## diffusion of the pair of substitutional Cl and a vacancy on Ru sites along the Σ9 (221)[1-10] symmetric tilt grain boundary in CsCl-type RuAl
PBEsol results
remark: not checked against measurements
energy barrier to migration along [1-10]: 2.87 eV
energy barrier to migration along [11-4]: 4.26 eV
excess migration barrier over bulk for the easiest direction: 0.51 eV
migration barrier in the easiest direction minus the bulk's, plus the segregation energy: -2.30 eV

## hydroxyl-covered hexagonal La2O3(0001) bearing 10.0 OH groups per square nanometer, surface O atom (bonded to O and 5 La; 3.4 Å below the adsorbate-free surface's top heavy atom) beside reacted Cl2 (split into 2 × Cl (on La)), coverage = 0.83/nm2
r²SCAN on r²SCAN+rVV10 geometries results
remark: one of several forms of this termination; the surface is metastable, as it has a lower form; other products may be lower; a little less sure, as it converged slowly
final-state Bader charge of O, including the core-hole charge: -0.45 e

## Ge(100)-(2×1):H,SH in which every dimer carries one SH and one H and every SH sits on the same side of the row, etch step (*Ge)2(*GeH)Ge(SH) + H2O(g) → (*Ge)2(*GeH)Ge(OH) + H2S(g) (H2O replacing SH), site Ge coordinated initially by S (2.26 Å) plus Ge (2.45, 2.46, 2.50 Å), 1.28 nm² surface cell
r²SCAN+rVV10 results
Ge-O separation at the saddle point (bond formed in the reaction): 2.08 Å
S-H separation at the saddle point (bond formed in the reaction): 2.10 Å
O-H separation at the saddle point (bond broken in the reaction): 1.00 Å
Ge-S separation at the saddle point (bond broken in the reaction): 2.86 Å
minimum possible magnitude of the TS imaginary frequency: 155 1/cm

## Ir atom inserted into amorphous TiO2, defect charge +1, ensemble average over cells
r²SCAN+rVV10 on r²SCAN geometries results
remark: not checked against measurements; a learned potential made the glass
migration barrier over 10 Å from the lowest-energy site: 2.50 eV

## Al2Ti intermetallic (Cmmm, No. 65), defect formed when C substituted on the Al site rearranges, originally at the Al site of Wyckoff position 2b, cell chosen so that a < b
RPBE + defect scattering theory results
remark: not checked against measurements; a host atom left its site as it relaxed
direction-averaged residual resistivity per atomic percent in the dilute limit: 69.7 μΩ cm per at.%

## bare TiN(100), surface N atom (bonded to 5 Ti, and to Zn of the adsorbate; level with the adsorbate-free surface's top heavy atom) beside intact adsorbed ZnMe2, coverage 0.86 per nm²
r²SCAN+rVV10 results
length of the shortest nitrogen–titanium bond: 2.11 Å
d_max(N–Ti): 2.18 Å
d(N–Zn_ads): 2.07 Å

## the aqueous conversion of [Zr(HPO4)(OH)(H2O)4]⁺ (pentagonal bipyramidal, singlet, ligand bound by 2 phosphoryl O, protonated at phosphoryl O) to [Zr(HPO4)(OH)(H2O)5]⁺ (dodecahedral, singlet, ligand bound by 2 phosphoryl O, protonated at phosphoryl O), balanced by liquid water; ligand, in any protonation state: phosphate
LC-ωPBE-D3(BJ)/SMD//B3LYP-D4 with no outer waters results
remark: not checked against measurements
standard free energy change ΔG° at 25 °C: 24.1 kJ/mol

## reaction Si3H8* → SiH3SiHSiH3* + H* on Si-terminated tetragonal MoSi2(112) precovered with 3.6 (Cp) per nm², surface cell area 1.65 nm²
optB88-vdW//rev-vdW-DF2 results
remark: the same calculation in rev-vdW-DF2 missed its lab check on clean surfaces' barriers; the barrier may be too high, as the path starts above the reactants' lowest state; the layer rearranges into a higher form than its reference, and a lower one may exist; the search may have missed a lower arrangement of the layer
forward activation barrier from the adsorbed reactant: 1.40 eV
ETS − E(gas-phase reactant): 0.83 eV

## 2H-tungsten(IV) sulfide, Nb incorporated on the W sublattice complexed with an interstitial H atom, 2H polytype, experimental lattice parameters, 0 charge state, C2v-symmetric
r2SCAN results
mean separation of the defect's hydrogen atom from 2 neighbouring tungsten atoms: 1.834 Å
net spin magnetic moment: 0 Bohr magnetons

## rutile titanium(IV) oxide, Co incorporated on the Ti sublattice, charge +2, spin 3/2, about Cs symmetry, nucleus: O with 1 Co at 1.81 Å and 2 Ti at 2.22 to 2.24 Å, 2.57 Å from the atom with the most spin
HSE06 results
remark: a lower, rearranged state exists
p-orbital spin population in the atom's PAW sphere: 0.677 electrons

## unsupported single-layer h-BN containing one N monovacancy (V_N) with a single C atom on it, two-sided asymmetry of the relaxed defect, with one side defined as upper
RPBE-D3(0) on r²SCAN+rVV10 geometries results
remark: barely checked against measurements
ΔE_trap at the deepest site (relative to a pristine-sheet adatom, negative if trapped): -9.38 eV

## 4H-carborundum, P incorporated on the C sublattice complexed with a C vacancy, on a hexagonal C lattice site and a quasi-cubic C lattice site, respectively, total spin moment 0 μB in the +1 charge state and 1 μB in the 0 charge state
HISS results
remark: one charge is never the lowest (negative U); such values missed their lab check
lattice relaxation energy in charge state +1, starting from the relaxed structure of charge state 0: 0.70 eV
electron–phonon coupling strength (Huang–Rhys factor) in charge state +1, from the geometry of charge state 0: 17
effective phonon energy at charge +1, +1/0 configuration coordinate: 38 meV
lattice relaxation energy in charge state 0, starting from the relaxed structure of charge state +1: 0.57 eV
electron–phonon coupling strength (Huang–Rhys factor) in charge state 0, from the geometry of charge state +1: 16
effective phonon energy at charge 0, +1/0 configuration coordinate: 31 meV